We ran DFT-PBEsol on Be substituting for B (5-fold site) in MgB4 (space group Pnma) (1 in 32) (remark: doubtful) and found that its substitutional energy is 1.64 eV.
When a neutral rhodium monovacancy (VRh) (site 1 of 2) in CuRh3 (space group I4/mmm) (supercell of 32 atoms) is calculated with DFT-r2SCAN, the mean radial shift ⟨Δr⟩ of the defect's first neighbours (negative if inward) is -0.036 angstrom and the largest displacement of a host atom is 0.056 angstrom.
We ran LAK on a silver-for-magnesium substitution (AgMg) in MgO (1 out of 16) (remark: doubtful: it includes the strain energy of another functional's geometry) and found that its substitutional energy is 7.23 eV.
We ran PET-OMat-S (machine-learned potential) on a neutral titanium antisite on the iridium site (TiIr) in CrIrTi2 (space group P4/mmm) (vs. pure elements, 32 atoms/cell) and found that its defect formation enthalpy ΔHf is 2.56 eV.